HSE06 on r2SCAN geometries predicts that a Ga atom (neighbours O at 1.83, 1.85 and 1.90 Å; H at 1.58 Å; nearest metal Ga at 3.09 Å; 1.58 Å from the defect) at an O vacancy holding one H (charge +1; as H on metal; the missing O was bonded to 1 In and 3 Ga; nearest metals Ga at 2.0 Å, Ga at 2.3 Å, Ga at 2.4 Å, In at 2.5 Å and Ga at 3.7 Å) in amorphous-phase InGaZnO4 (remark: such values missed their lab check; a learned potential made the glass; the sign means little, as η is near 1) has a ⁷¹Ga C_Q of -15.0 MHz and an asymmetry parameter η of the electric field gradient tensor of 0.95.